Task: estimate the r²SCAN result for Ga2Cu4Ca3 (C2/m).
Answer: real permittivity ε′ at 633 nm -8.9 and imaginary permittivity ε″ at 633 nm 17

Q: What does r²SCAN give for InAg2Ca2 (Immm)?
A: The real permittivity ε′ at 633 nm is -12 and the imaginary permittivity ε″ at 633 nm is 9.3.

Task: estimate the r²SCAN result for Zn9Cu2Zr3 (Immm).
Answer: real permittivity ε′ at 633 nm -2.4 and imaginary permittivity ε″ at 633 nm 17

Q: What does r²SCAN give for In2PdMg8 (Immm)?
A: The real permittivity ε′ at 633 nm is -22 and the imaginary permittivity ε″ at 633 nm is 33.

Task: estimate the r²SCAN result for CaLaIrGe2 (C2/m).
Answer: real permittivity ε′ at 633 nm 4.8 and imaginary permittivity ε″ at 633 nm 15

Task: estimate the r²SCAN result for Sn6Ru4Sm (I-42m).
Answer: real permittivity ε′ at 633 nm 11 and imaginary permittivity ε″ at 633 nm 15

Q: What does r²SCAN give for Sn3Ca (Pm-3m)?
A: The real permittivity ε′ at 633 nm is -33 and the imaginary permittivity ε″ at 633 nm is 21.

Task: estimate the r²SCAN result for Ta5Ti5Si6 (Amm2).
Answer: real permittivity ε′ at 633 nm 7.9 and imaginary permittivity ε″ at 633 nm 25

Task: estimate the r²SCAN result for TiHf2C3 (Pnma).
Answer: real permittivity ε′ at 633 nm 4.7 and imaginary permittivity ε″ at 633 nm 16

Q: What does r²SCAN give for SnInNb14 (Cmmm)?
A: The real permittivity ε′ at 633 nm is -8.8 and the imaginary permittivity ε″ at 633 nm is 26.

Q: What does r2SCAN+rVV10 give for SrPtSb-type PtBaAs?
A: The real permittivity ε′ at 633 nm is -5.7 and the imaginary permittivity ε″ at 633 nm is 7.9.

Task: estimate the r²SCAN result for Ti2Zr3Mg (P4/mmm).
Answer: real permittivity ε′ at 633 nm -5.1 and imaginary permittivity ε″ at 633 nm 25

Task: estimate the r²SCAN result for SnNi6Sb (P4/mmm).
Answer: real permittivity ε′ at 633 nm -12 and imaginary permittivity ε″ at 633 nm 19

Task: estimate the r²SCAN result for Ti3Ho2Si4 (P41212).
Answer: real permittivity ε′ at 633 nm 4.8 and imaginary permittivity ε″ at 633 nm 17

Task: estimate the r²SCAN result for FeRhIrGa (F-43m).
Answer: real permittivity ε′ at 633 nm 15 and imaginary permittivity ε″ at 633 nm 25

Task: estimate the r²SCAN result for ZrPdCuAl (P63mc).
Answer: real permittivity ε′ at 633 nm 12 and imaginary permittivity ε″ at 633 nm 14